BaSr2Pt9 (R-3m); r2SCAN; Ba 5d PDOS at E_F (states/eV/Ba atom): 0.15; Sr 4d PDOS at E_F (states/eV/Sr atom): 0.11; Pt 5d PDOS at E_F (states/eV/Pt atom): 0.54
SrZnAsO5H (P2_12_12_1, No. 19); r2SCAN shifted to the HSE06 gap; a-axis refractive index at 589 nm: 1.77; n_b(589 nm): 1.76; index of refraction for c-polarized light (589 nm): 1.78
AuCuF5 (C2/c, No. 15); HSE06; calculated E_g^dir: 3.98 eV; calculated band gap in the presence of spin-orbit coupling: 3.92 eV
GaFe2Mg3 (Fd-3m, No. 227); r2SCAN; V_zz(Ga): -11.2 ×10²¹ V/m²; asymmetry parameter of the electric field gradient at Ga: 0.01; size of the Ga NMR quadrupolar coupling C_Q: 46.4 MHz; highest-frequency Ga NQR line: 23.2 MHz
Pa3LiRb4S8 (R-3m, No. 166); r2SCAN+rVV10; plasma frequency: 0.60 eV; v_F,rms: 1.03 ×10⁵ m/s; electrical resistivity times electron MFP: 175 ×10⁻¹⁶ Ω m²; lowest free-carrier plasma energy: 0.52 eV; largest intraband plasma frequency: 0.63 eV; ρ_0λ along the best axis: 154 ×10⁻¹⁶ Ω m²
Pt8NiMo2 (C2/m, No. 12); r2SCAN; absolute local spin moment on Ni including SOC: 0.90 Bohr magnetons; total spin moment (SOC included): 1.08 μB per formula unit
Tl5Ho3 (Cmcm, No. 63); r2SCAN; plasma frequency: 3.33 eV; v_F,rms: 4.93 ×10⁵ m/s; electrical resistivity times electron MFP: 23.3 ×10⁻¹⁶ Ω m²; lowest free-carrier plasma energy: 3.15 eV; largest intraband plasma frequency: 3.50 eV; ρ_0λ along the best axis: 21.7 ×10⁻¹⁶ Ω m²
Bi4La4O3S8F (I-42m, No. 121); r2SCAN+rVV10; absorption cross section per unit volume of a small sphere in water from 400 to 700 nm: 11 μm²/μm³; absorption cross section per unit volume of a small sphere in water from 700 to 1350 nm: 8.3 μm²/μm³
In2ZnCu4Mg (P4/mmm, No. 123); r2SCAN; average Mg Bader charge: 1.59 e; average Cu Bader charge: -0.45 e; average Zn Bader charge: 0.21 e; average In Bader charge: -0.01 e
ReMoNa2O6 (P2_1/c, No. 14); HSE06; calculated bandgap: 0.49 eV
LiFeMoO4Cl (P21/m); r2SCAN+U; largest on-site spin moment (sphere-integrated): 3.39 Bohr magnetons
Hf3Mn7Fe2 (R-3m); r2SCAN; net magnetic moment μ: 0.00 Bohr magnetons per atom